First-principles data

With PBEsol+D3(BJ), we obtain for the (11-20) surface of ordered Cd0.5Zn0.5S (P3m1) (5.9 Å thick) an EA of 3.64 eV.

Calculations on Si replacing As (Si_As) in In3P2As (Imm2) (doped with 11.1% silicon) with HSE yield a computed maximum bandgap in the neighbourhood of the Fermi energy of 0.689 eV, a computed energy separation between the highest filled and lowest empty states of 0.000 eV and a max. atomic spin moment m_s of 0.095 Bohr magnetons.

Calculations on Cd substituting for Mg in C15 Mg2La (Fd-3m) (1 in 16) with r²SCAN yield a length of lattice vector a of 8.754 Å, an average nearest-neighbor distance at the 6-coordinate dopant site of 3.070 Å and a volumetric strain based on volume per atom of -0.988 %.

With LDA, we obtain for the (100) surface of NbW (Cmmm) (11.2 Å thick) an average nearest-neighbor distance of 2.685 Å, a film thickness t from the outermost nuclear positions of 9.512 Å and a shortest interatomic contact of 2.609 Å.

Calculations on a sheet of WMoS4 with GGA-PBEsol yield an average nearest-neighbor distance of 2.394 Å, a thickness between the outermost atoms of 3.127 Å, a length of lattice vector a of 3.145 Å, a b of 5.447 Å and an average distance from S to its 3 nearest neighbors of 2.396 Å.

Calculations on a neutral missing Sn atom (v_Sn) (site 2 of 2) in ordered Sn0.25Ge0.75 (P3m1) (periodic cell with 32 atoms) with r²SCAN yield a mean outward NN displacement Δr around the defect of -0.507 Å and a largest displacement magnitude among host-lattice atoms of 0.575 Å.

Calculations on Zn3S2Se (Imm2) with LDA yield a length of lattice vector a of 3.799 Å, a b of 11.40 Å, a lattice parameter c of 5.372 Å, a ρ_calc of 4.841 g cm⁻³, an average nearest-neighbor distance of 2.305 Å and a shortest interatomic contact of 2.289 Å.

With optB88-vdW, we obtain for a 2D slab of ordered W0.5Mo0.5Te0.5S1.5 (remark: doubtful: the gap is so narrow that the bands may be crossed or inverted) a computed band gap of 0.08 eV.

With GGA-PBEsol, we obtain for the (11-20) surface of CoMnGe (P6_3/mmc) (4.0 Å thick) an average nearest-neighbor distance of 2.438 Å, a film thickness t from the outermost nuclear positions of 2.402 Å and a shortest interatomic contact of 2.417 Å.

With GGA-PBEsol, we obtain for a sheet of HfSnSe4 a length of lattice vector a of 3.698 Å, a b of 6.655 Å, an average nearest-neighbor distance of 2.672 Å, a thickness between the outermost atoms of 3.178 Å and an average distance from Hf to its 6 nearest neighbors of 2.665 Å.

With WC, we obtain for a neutral missing Sr atom (v_Sr) in GaLaSrO4 (Imm2) (biaxially strained by -1.5% in the (100) plane, supercell of 35 atoms, pure-element chemical potentials) (remark: doubtful: it includes the strain energy of another functional's geometry) a formation enthalpy of 8.87 eV.

With r²SCAN, we obtain for Bi replacing Te (Bi_Te) in 1T-PtTe2 (1 out of 18) a density of electronic states g(E) within roughly 0.4 eV on either side of the Fermi level of 0.332 states/eV per atom.